Computed values

Task: estimate the harmonic transition-state theory on rev-vdW-DF2 result for the dissociation of adsorbed CH$_{3}$CH$_{2}$I into adsorbed C$_{2}$H$_{5}$ and I on F-precovered Ir(111) (11.6 F atoms per nm²) (1.03 nm² cell) (remark: this method missed its lab check on clean surfaces' barriers).
Answer: base-10 logarithm of the forward reaction rate constant in s⁻¹ at 200 °C 9.3, base-10 logarithm of the forward reaction rate constant in s⁻¹ at 300 °C 10.0, base-10 logarithm of the forward reaction rate constant in s⁻¹ at 400 °C 10.5 and log10 k$_{b}$ (s⁻¹ per site, unit coverages) at 300 °C 0.3

Task: estimate the harmonic transition-state theory on optB88-vdW//rev-vdW-DF2 result for the reaction Rh(EtCp)(chd)* → Rh(cyclo[C(CHCH3)CHCHCHCH])(chd)* + H* on Rh(211) precovered with 1.1 (EtCp) per nm² (1.78 nm² cell, chd: 1,3-cyclohexadiene) (remark: the same calculation in rev-vdW-DF2 missed its lab check on clean surfaces' barriers; an adsorbate's ring lies on the surface, and has nearly left its metal; DFT didn't follow the whole path; may be too fast, as any rise to the separated fragments isn't counted).
Answer: base-10 logarithm of the forward reaction rate constant in s⁻¹ at 200 °C 7.5, base-10 logarithm of the forward reaction rate constant in s⁻¹ at 300 °C 8.5 and base-10 logarithm of the forward reaction rate constant in s⁻¹ at 400 °C 9.3